At the DFT-PBE level, Ca7Ge (#225) shows a net magnetic moment μ of 0.00 μB per atom.

At the PET-MAD, by heating in classical dynamics level, Ta4SrO11 (#65) (temperature: 1200) shows a first structural phase transition temperature (change in average-structure symmetry, MD with a universal MLIP) of 112 K.

According to DFT-r2SCAN, BiAgCl6 (#148) has a net magnetic moment μ of 0.00 μB per atom.

At the DFT-r2SCAN level, NbTaCs2Te6 (#225) shows a net magnetic moment μ of 0.00 μB per atom.

At the r2SCAN+rVV10 level, ScOI (scandium oxyiodide) (#59) shows a V/N of 22.9 A^3/atom.

According to r2SCAN+U, RuCo3O6 (#146) has a formation energy of -1.24 eV per atom.

According to r2SCAN+rVV10, NbK3Te2S2 (#42) has a V/N of 33.9 A^3/atom.

At the DFT-r2SCAN level, Pr2O3 (R-3c) (remark: 4f levels left out) shows a calculated min. direct gap of 4.56 eV.

At the r2SCAN+rVV10 level, Ba(OH)Cl·2H2O (#38) shows a calculated E_gap of 5.14 eV.

According to DFT-r2SCAN, ZnMnY (#189) has a net magnetic moment μ of 0.48 μB per atom.

According to HSE06, on r2SCAN+rVV10's cells, CsAgBr2 (I-4m2) has a pressure coefficient dE_g/dp of the HSE06 bandgap of 72 meV per GPa and a dE_g/d(ln V) (HSE06) of -1.70 eV.

At the DFT-r2SCAN level, RuZr6Si2 (#87) shows a ρ of 6.62 g/cm³, a decomposition energy ΔEd (compound minus competing phases) of 77 meV/atom, an energy of cohesion of 6.16 eV per atom and a DOS at EF of 0.78 per eV per atom.

At the DFT-HSE06 level, HgRb2F2 (#129) shows a calculated min. direct gap of 2.29 eV.

At the r2SCAN+U level, MnCrWO6 (P42nm) shows a ρ of 6.75 g/cm³ and a decomposition energy ΔEd (compound minus competing phases) of 29 meV/atom.

At the DFT-r2SCAN level, SnTiOs2 (#225) shows a calculated E_gap of 0.07 eV.

According to DFT-r2SCAN, VKO2 (#92) has a ρ of 3.15 g/cm³, an energy of cohesion of 5.02 eV per atom and a DOS at EF of 0.03 per eV per atom.

At the r2SCAN+U level, MoFe3Li4O8 (#166) shows a net magnetic moment μ of 0.75 μB per atom.

According to DFT-r2SCAN, Be4MgO5 (#36) has a ρ of 3.05 g/cm³, a decomposition energy ΔEd (compound minus competing phases) of 62 meV/atom and an energy of cohesion of 6.03 eV per atom.

At the DFT-r2SCAN level, Co2ZnO3 (#9) shows a V/N of 11.7 A^3/atom.

At the r2SCAN+U+rVV10 level, MnCl2 (manganese chloride) (#2) shows a net magnetic moment μ of 1.11 μB per atom.

According to DFT-r2SCAN, AuPS4 (#12) has a formation energy of -0.20 eV per atom.

According to DFT-HSE06, SrBaP2Se6 (#4) has a calculated min. direct gap of 3.20 eV.

According to DFT-r2SCAN, BeMgSiO4 (#82) has a calculated min. direct gap of 6.33 eV.

At the DFT-HSE06 level, alpha-calcium pentafluoroaluminate shows a calculated min. direct gap of 9.56 eV, a ρ of 2.91 g/cm³ and a decomposition energy ΔEd (compound minus competing phases) of -7 meV/atom.